Calculated properties

optB88-vdW run on NiAs-type SnCu in P63/mmc, +3% shear strain between [0001] and [11-20] finished: lowest zone-centre optic mode frequency (negative when imaginary) = 89.07 cm^-1
SevenNet-l3i5 (machine-learned potential) run on Ta2W2Mo in I4mm finished: lowest zone-centre optic mode frequency (negative when imaginary) = 83.12 cm^-1
DFT-PBEsol run on Ti3Ta2NbV3Ru3 in Cmm2 finished: lowest zone-centre optic mode frequency (negative when imaginary) = 118.2 cm^-1
MACE-MPA-0 (machine-learned potential) run on Cu2CdSiTe3Se in Cm finished: lowest zone-centre optic mode frequency (negative when imaginary) = 46.42 cm^-1
DFT-r2SCAN run on Cd5HgS4Te2 in P3m1 finished: lowest zone-centre optic mode frequency (negative when imaginary) = 18.95 cm^-1
BEEF-vdW run on Ga5As4Sb in R3m finished: lowest zone-centre optic mode frequency (negative when imaginary) = 26.93 cm^-1
DFT-HSE06 run on cesium thallium indium iodide (Cs2TlInI4) in P2/m finished: lowest zone-centre optic mode frequency (negative when imaginary) = 15.28 cm^-1
DFT-r2SCAN run on Cd4Co in I4/m finished: lowest zone-centre optic mode frequency (negative when imaginary) = 39.24 cm^-1
PET-OMat-S (machine-learned potential) run on calcium scandium sulfide (Ca2ScS3) in P-3m1, using the Ca2YS3 cell parameters finished: lowest zone-centre optic mode frequency (negative when imaginary) = 116.8 cm^-1
PET-OMat-S+D3(BJ) (machine-learned potential) run on beryllium mercury sulfide (BeHg3S4) in I-42m finished: lowest zone-centre optic mode frequency (negative when imaginary) = 31.94 cm^-1, mean phonon thermal conductivity κph at a temperature of 300 K = 0.970 W m-1 K-1, κL (⊥ c, 300 K) = 1.043 W m-1 K-1, c-axis lattice thermal conductivity at 300 K = 0.825 W m-1 K-1, Tr(κL)/3 at 300 K with zero isotopic mass variance = 0.971 W m-1 K-1
DFT-r2SCAN run on Al8P5Sb3 in Pm finished: lowest zone-centre optic mode frequency (negative when imaginary) = 48.91 cm^-1
PET-OMAD-S (machine-learned potential) run on thallium bismuth selenide (Tl3BiSe3) in R3m finished: lowest zone-centre optic mode frequency (negative when imaginary) = 25.51 cm^-1